With r²SCAN with HSE06 band edges, we obtain for the Pt interstitial in Ge (at the chemical-potential limit giving the lowest formation energy, Δμ(Pt) = -1.02 eV (elemental reference)) (remark: an unsure finite-size correction; a lower state may be missing; the defect may not keep this charge in a larger cell; not checked against measurements) a formation energy with Fermi level at valence band top (charge +2) of 2.91 eV and a formation energy with Fermi level at valence band top (charge +1) of 2.80 eV.
With CCSD(T)//ωB97X-D3(BJ), we obtain for the gas-phase dissociative electron attachment e⁻ + nBuNH2 → NH2CH2CH2 + C2H5⁻ (parent molecule: butylamine) (remark: not checked against measurements) a thermochemical threshold energy at 0 K of 3.97 eV.
With ωB97M-V/SMD//B3LYP-D4, we obtain for aqueous-phase rupture of the Si–Ge linkage in SiH2(GeH3)-GeH3, a cluster mimicking SiGe, by HF2⁻ in the presence of NH4⁺ (explicit solvation by 3 extra waters, 1 molar etchant in preassociated form, associative channel) (remark: this method missed its lab check) a Gibbs energy of the reactant complex relative to the separated reactants (25 °C) of 27.7 kJ/mol, a Gibbs energy of the first transition state relative to the separated reactants (Si-F forms and 2 H transfers, 25 °C) of 78.1 kJ/mol, a Gibbs energy of the first intermediate relative to the separated reactants (adduct, 25 °C) of 62.0 kJ/mol, a Gibbs energy of the second intermediate relative to the separated reactants (with the bond broken and a new group on the center, 25 °C) of 83.5 kJ/mol, a Gibbs energy of the third intermediate relative to the separated reactants (with the bond broken and a new group on the center, 25 °C) of 76.7 kJ/mol and a Gibbs energy of the product complex relative to the separated reactants (25 °C) of -51.7 kJ/mol.
Calculations on anatase TiO2 co-doped with 1 Ga and 1 Ta on Ti sites per 16 formula units (lowest arrangement found, stress-free, space group Pmm2, the ideal anatase cell's axes a ≤ b, single domain at 0 K and fixed strain) with DFT-PBEsol (remark: the same calculation in r2SCAN+rVV10 missed its lab check) yield a mean static permittivity of 46.8, a static permittivity along a of 58.8, a static permittivity along b of 55.0 and a static permittivity along c of 26.6.